{"compound": "heavily S-doped InN (P6₃mc) at a doping level of 8.9×10²⁰ cm⁻³ (2.78% of N replaced)", "system": "periodic array of neutral dopants, at the undoped r2SCAN lattice, no spin-orbit coupling", "method": "LAK on r2SCAN geometries", "remark": "not checked against measurements", "height of the Fermi level above the conduction band bottom in the undoped crystal with the same free-electron density and a uniform neutralising background [eV]": 1.523}
{"compound": "BAs (F-43m) with 3.12% of the As atoms replaced by Se (1.1×10²¹ cm⁻³)", "system": "periodic array of neutral dopants, at the undoped r2SCAN lattice, no spin-orbit coupling", "method": "HSE06 on r2SCAN geometries", "remark": "not checked against measurements", "height of the Fermi level above the conduction band bottom in the undoped crystal with the same free-electron density and a uniform neutralising background [eV]": 0.308}
{"compound": "α-Ga2O3 (R-3c) with F on 2.08% of the O sites (1.3×10²¹ cm⁻³)", "system": "periodic array of neutral dopants, at the undoped r2SCAN lattice, no spin-orbit coupling", "method": "HSE06 on r2SCAN geometries", "remark": "not checked against measurements", "E_F − E_C [eV]": 1.322}
{"compound": "F_O-doped Zn2SnO4 (P4122) at 3.12% site fraction, 1.5×10²¹ F/cm³", "system": "periodic array of neutral dopants, site beside 3 Zn and 1 Sn, at the undoped r2SCAN lattice, site symmetry 1, no spin-orbit coupling", "method": "TASK on r2SCAN geometries", "remark": "not checked against measurements; another form is close in energy, and other methods may prefer it", "Fermi energy measured from the bottom of the conduction band for rigid filling of the undoped host bands with as many electrons [eV]": 1.286, "Fermi-level density of states N(E_F) for the same number of electrons in rigid host bands [per eV per cm³]": 2.3e+21}
{"compound": "InAlP2 in space group P-4m2 doped to 6.8×10²⁰ cm⁻³ with Te on the P sublattice (3.12% of sites)", "system": "ordered alloy, periodic array of neutral dopants, at the undoped r2SCAN lattice, no spin-orbit coupling", "method": "r²SCAN", "remark": "not checked against measurements", "Fermi energy measured from the bottom of the conduction band for rigid filling of the undoped host bands with as many electrons [eV]": 0.264, "Fermi-level density of states N(E_F) for the same number of electrons in rigid host bands [per eV per cm³]": 4.8e+21}
{"compound": "GaAlAs2 (P-4m2) with Si on 3.12% of the Ga sites (3.4×10²⁰ cm⁻³)", "system": "ordered alloy, periodic array of neutral dopants, at the undoped r2SCAN lattice, no spin-orbit coupling", "method": "TASK on r2SCAN geometries", "remark": "not checked against measurements; the sampled k-points may miss some valleys", "height of the Fermi level above the conduction band bottom in the undoped crystal with the same free-electron density and a uniform neutralising background [eV]": 0.367}
{"compound": "Cl-substituted cubic SrTiO3 (Pm-3m) ([Cl] = 1.0×10²¹ cm⁻³, 2.08% of O sites)", "system": "periodic array of neutral dopants, at the undoped r2SCAN lattice, no spin-orbit coupling", "method": "HSE06 on r2SCAN geometries", "remark": "not checked against measurements; forms that distort the whole host were lower", "E_F − E_C [eV]": 0.181}
{"compound": "heavily Sc-doped ZnO (P6₃mc) at a doping level of 5.9×10²⁰ cm⁻³ (1.39% of Zn replaced)", "system": "periodic array of neutral dopants, at the undoped r2SCAN lattice, no spin-orbit coupling", "method": "TASK on r2SCAN geometries", "remark": "not checked against measurements", "E_F − E_C [eV]": 0.778}
{"compound": "BAs (F-43m) with 6.25% of the B atoms replaced by Ge (2.3×10²¹ cm⁻³)", "system": "periodic array of neutral dopants, at the undoped r2SCAN lattice, no spin-orbit coupling", "method": "HSE06 on r2SCAN geometries", "remark": "not checked against measurements", "Fermi energy measured from the bottom of the conduction band for rigid filling of the undoped host bands with as many electrons [eV]": 0.450, "Fermi-level density of states N(E_F) for the same number of electrons in rigid host bands [per eV per cm³]": 9.2e+21}
{"compound": "F-43m 3C-SiC with 1.56% Se occupancy of the C site (7.6×10²⁰ cm⁻³)", "system": "periodic array of neutral dopants, at the undoped r2SCAN lattice, no spin-orbit coupling", "method": "r²SCAN", "remark": "not checked against measurements; the Fermi level is uncertain", "E_F − E_C [eV]": 0.549}
{"compound": "BP (F-43m) with 6.25% of the B atoms replaced by Sn (2.7×10²¹ cm⁻³)", "system": "periodic array of neutral dopants, at the undoped r2SCAN lattice, no spin-orbit coupling", "method": "TASK on r2SCAN geometries", "remark": "not checked against measurements", "Fermi energy measured from the bottom of the conduction band for rigid filling of the undoped host bands with as many electrons [eV]": 0.496, "Fermi-level density of states N(E_F) for the same number of electrons in rigid host bands [per eV per cm³]": 8.7e+21}
{"compound": "Si3Ge (space group P-4m2) in which Sb replaces 1.56% of the Ge atoms (1.9×10²⁰ cm⁻³)", "system": "ordered alloy, periodic array of neutral dopants, at the undoped r2SCAN lattice, no spin-orbit coupling", "method": "TASK on r2SCAN geometries", "remark": "not checked against measurements; the sampled k-points may miss some valleys", "E_F − E_C [eV]": 0.277}
{"compound": "α-Ga2O3:Hf (R-3c) with Hf_Ga on 6.25% of Ga sites, 2.6×10²¹ cm⁻³", "system": "periodic array of neutral dopants, at the undoped r2SCAN lattice, no spin-orbit coupling", "method": "TASK on r2SCAN geometries", "remark": "not checked against measurements", "height of the Fermi level above the conduction band bottom in the undoped crystal with the same free-electron density and a uniform neutralising background [eV]": 1.740}
{"compound": "InN (hexagonal, P63mc) with 6.25% Ge occupancy on the In site (2.0×10²¹ cm⁻³)", "system": "periodic array of neutral dopants, at the undoped r2SCAN lattice, no spin-orbit coupling", "method": "r²SCAN", "remark": "not checked against measurements", "height of the Fermi level above the conduction band bottom in the undoped crystal with the same free-electron density and a uniform neutralising background [eV]": 2.067}
{"compound": "CdTe (F-43m) with Cl on 1.56% of the Te sites (2.3×10²⁰ cm⁻³)", "system": "periodic array of neutral dopants, at the undoped r2SCAN+rVV10 lattice, no spin-orbit coupling", "method": "r²SCAN", "remark": "not checked against measurements", "height of the Fermi level above the conduction band bottom in the undoped crystal with the same free-electron density and a uniform neutralising background [eV]": 0.779}
{"compound": "S-substituted cubic BN (F-43m) ([S] = 5.3×10²¹ cm⁻³, 6.25% of N sites)", "system": "periodic array of neutral dopants, at the undoped r2SCAN lattice, no spin-orbit coupling", "method": "TASK on r2SCAN geometries", "remark": "not checked against measurements; the Fermi level is uncertain", "E_F − E_C [eV]": 1.097}
{"compound": "GaN (hexagonal, P63mc) with 6.25% Hf occupancy on the Ga site (2.7×10²¹ cm⁻³)", "system": "periodic array of neutral dopants, at the undoped r2SCAN lattice, no spin-orbit coupling", "method": "LAK on r2SCAN geometries", "remark": "not checked against measurements", "height of the Fermi level above the conduction band bottom in the undoped crystal with the same free-electron density and a uniform neutralising background [eV]": 1.865}
{"compound": "HfS2 (P-3m1) with Br on 2.08% of the S sites (6.2×10²⁰ cm⁻³)", "system": "bulk layered crystal, periodic array of neutral dopants, at the undoped r2SCAN+rVV10 lattice, no spin-orbit coupling", "method": "HSE06 on r2SCAN+rVV10 geometries", "remark": "not checked against measurements", "height of the Fermi level above the conduction band bottom in the undoped crystal with the same free-electron density and a uniform neutralising background [eV]": 0.116}
{"compound": "GaP (F-43m) with 6.25% of the Ga atoms replaced by Sn (1.5×10²¹ cm⁻³)", "system": "periodic array of neutral dopants, at the undoped r2SCAN lattice, no spin-orbit coupling", "method": "LAK on r2SCAN geometries", "remark": "not checked against measurements; the sampled k-points may miss some valleys", "E_F − E_C [eV]": 0.282}
{"compound": "ZnTe (F-43m) with 6.25% of the Zn atoms replaced by Al (1.1×10²¹ cm⁻³)", "system": "periodic array of neutral dopants, at the undoped r2SCAN+rVV10 lattice, no spin-orbit coupling", "method": "r²SCAN", "remark": "not checked against measurements", "Fermi energy measured from the bottom of the conduction band for rigid filling of the undoped host bands with as many electrons [eV]": 0.693, "Fermi-level density of states N(E_F) for the same number of electrons in rigid host bands [per eV per cm³]": 7.2e+21}
{"compound": "ZnO (P63mc) with Bi on 6.25% of the Zn sites (2.6×10²¹ cm⁻³)", "system": "periodic array of neutral dopants, at the undoped r2SCAN lattice, no spin-orbit coupling", "method": "HSE06 on r2SCAN geometries", "remark": "not checked against measurements", "height of the Fermi level above the conduction band bottom in the undoped crystal with the same free-electron density and a uniform neutralising background [eV]": 1.854}
{"compound": "AlAs (F-43m) with Si on 1.56% of the Al sites (3.4×10²⁰ cm⁻³)", "system": "periodic array of neutral dopants, at the undoped r2SCAN lattice, no spin-orbit coupling", "method": "r²SCAN", "remark": "not checked against measurements", "height of the Fermi level above the conduction band bottom in the undoped crystal with the same free-electron density and a uniform neutralising background [eV]": 0.219}
{"compound": "InP (space group F-43m) doped with 6.1×10²⁰ cm⁻³ Hf occupying 3.12% of the In sublattice", "system": "periodic array of neutral dopants, at the undoped r2SCAN+rVV10 lattice, no spin-orbit coupling", "method": "r²SCAN", "remark": "not checked against measurements; dopant states pin the Fermi level, so the carrier count is an estimate", "Fermi energy measured from the bottom of the conduction band for rigid filling of the undoped host bands with as many electrons [eV]": 0.513, "Fermi-level density of states N(E_F) for the same number of electrons in rigid host bands [per eV per cm³]": 3.1e+20}
{"compound": "GaSb (F-43m) with S on 1.56% of the Sb sites (2.7×10²⁰ cm⁻³)", "system": "periodic array of neutral dopants, at the undoped r2SCAN+rVV10 lattice, no spin-orbit coupling", "method": "r²SCAN", "remark": "not checked against measurements; the sampled k-points may miss some valleys", "height of the Fermi level above the conduction band bottom in the undoped crystal with the same free-electron density and a uniform neutralising background [eV]": 0.422}
{"compound": "GaP (space group F-43m) doped with 3.9×10²⁰ cm⁻³ Te occupying 1.56% of the P sublattice", "system": "periodic array of neutral dopants, at the undoped r2SCAN lattice, no spin-orbit coupling", "method": "r²SCAN", "remark": "not checked against measurements; the sampled k-points may miss some valleys", "E_F − E_C [eV]": 0.138}
{"compound": "F-substituted cubic SrTiO3 (Pm-3m) ([F] = 2.1×10²¹ cm⁻³, 4.17% of O sites)", "system": "periodic array of neutral dopants, at the undoped r2SCAN lattice, no spin-orbit coupling", "method": "LAK on r2SCAN geometries", "remark": "not checked against measurements; forms that distort the whole host were lower", "height of the Fermi level above the conduction band bottom in the undoped crystal with the same free-electron density and a uniform neutralising background [eV]": 0.221}